Calculated properties

We ran a fit to the RPA's screening (on r2SCAN's bands) on AlZn$_{2}$PSe$_{2}$ (Cmc2$_{1}$, No. 36) and found that its screening parameter is 1.22 Å⁻¹.
We ran a fit to the RPA's screening (on r2SCAN's bands) on SiOSe (I2$_{1}$2$_{1}$2$_{1}$, No. 24) and found that its screening parameter is 1.22 Å⁻¹.
We ran a fit to the RPA's screening (on r2SCAN's bands) on BaGeSi (Pmn2$_{1}$, No. 31) and found that its screening parameter is 1.16 Å⁻¹.
We ran a fit to the RPA's screening (on r2SCAN's bands) on SrNaP (P-62m, No. 189) and found that its screening parameter is 1.15 Å⁻¹.
We ran a fit to the RPA's screening (on r2SCAN's bands) on germanium(IV) sulfide (C2/c, No. 15) and found that its screening parameter is 1.21 Å⁻¹.
When GeIrSe (P2$_{1}$/c, No. 14) is calculated with a fit to the RPA's screening (on r2SCAN's bands), the screening parameter is 1.37 Å⁻¹.
When ordered W$_{0.5}$Mo$_{0.5}$Se$_{2}$ (Pmma, No. 51) is calculated with a fit to the RPA's screening (on r2SCAN's bands), the screening parameter is 1.34 Å⁻¹.
When Al2HfTi2O9 (R-3c) is calculated with a fit to the RPA's screening (on r2SCAN's bands), the screening parameter is 1.46 Å⁻¹.
When Mo$_{2}$VCa$_{2}$Rb$_{3}$O$_{12}$ (C2/c, No. 15) is calculated with a fit to the RPA's screening (on r2SCAN's bands), the screening parameter is 1.32 Å⁻¹.
When monoclinic BaSrScGaO5 (C2, no. 5) is calculated with a fit to the RPA's screening (on r2SCAN's bands), the screening parameter is 1.39 Å⁻¹.
We ran a fit to the RPA's screening (on r2SCAN's bands) on monoclinic HfNbO3N (P21) and found that its screening parameter is 1.48 Å⁻¹.
When beryllium selenate (I-4, No. 82) is calculated with a fit to the RPA's screening (on r2SCAN's bands), the screening parameter is 1.38 Å⁻¹.
When HgIn2Se4 (I-4) is calculated with a fit to the RPA's screening (on r2SCAN's bands), the screening parameter is 1.18 Å⁻¹.
We ran a fit to the RPA's screening (on r2SCAN's bands) on PdNiCa$_{2}$O$_{6}$ (C2/m, No. 12) and found that its screening parameter is 1.43 Å⁻¹.
When Al2Ti2GeO9 (R-3c) is calculated with a fit to the RPA's screening (on r2SCAN's bands), the screening parameter is 1.47 Å⁻¹.
When Al$_{2}$CuCsTe$_{4}$ (Ama2, No. 40) is calculated with a fit to the RPA's screening (on r2SCAN's bands), the screening parameter is 1.14 Å⁻¹.
When boric oxide (Cc, No. 9) is calculated with a fit to the RPA's screening (on r2SCAN's bands), the screening parameter is 1.60 Å⁻¹.
When AlMg$_{2}$F$_{7}$ (C2/m, No. 12) is calculated with a fit to the RPA's screening (on r2SCAN's bands), the screening parameter is 1.48 Å⁻¹.
When Sn$_{2}$ZrO$_{6}$ (Pmn2$_{1}$, No. 31) is calculated with a fit to the RPA's screening (on r2SCAN's bands), the screening parameter is 1.42 Å⁻¹.
When Cs2BeTiO4 (F-43m) is calculated with a fit to the RPA's screening (on r2SCAN's bands), the screening parameter is 1.36 Å⁻¹.
We ran a fit to the RPA's screening (on r2SCAN's bands) on PaO$_{2}$Br (Cmcm, No. 63) and found that its screening parameter is 1.25 Å⁻¹.
We ran a fit to the RPA's screening (on r2SCAN's bands) on Al2S3 (I41/amd) and found that its screening parameter is 1.28 Å⁻¹.
We ran a fit to the RPA's screening (on r2SCAN's bands) on AgYTe$_{2}$ (P3m1, No. 156) and found that its screening parameter is 1.20 Å⁻¹.
When AlZnLi$_{4}$As$_{3}$ (Cm, No. 8) is calculated with a fit to the RPA's screening (on r2SCAN's bands), the screening parameter is 1.16 Å⁻¹.